a free-standing (111) film of 5 cation layers cut from polar orthorhombic (Pca21) ZrO2, polar axis c, at +3% biaxial strain, with 1 × (OH⁻ added on the positive face and H⁺ added on the negative face) per 49 Å² cell
functional: r2SCAN+rVV10
remark: not checked against measurements
average bond length of OH coordinated to 2 cations on the positively polarized surface: 2.23 angstrom
mean Bader charge of μ_2-OH on the face at the positive end of the polarization: -0.69 e

gaseous AlCl3(PMe3), name: trichloro(trimethylphosphine)aluminium
functional: PBE0-D3(BJ)//ωB97X-D3(BJ)
remark: not checked against measurements; the ion is at best metastable; a dipole-bound anion wouldn't show in this basis
adiabatic EA with the anion optimized to a complex of weakly interacting fragments: 0.04 eV